DFT results

compound & method & remark & thermochemical onset at 0 K [eV] \\
\hline
gas-phase dissociative electron attachment e⁻ + Hf(SiMe3)Cl3 → Hf(SiMe3)Cl2 + Cl⁻ & B2GP-PLYP-D3(BJ)//ωB97X-D3(BJ) & not checked against measurements & 2.07 \\
AsO(OH)⁻ + OH channel of dissociative attachment to AsO(OH)₂ in the gas phase & B2GP-PLYP-D3(BJ)//ωB97X-D3(BJ) & not checked against measurements & 0.51 \\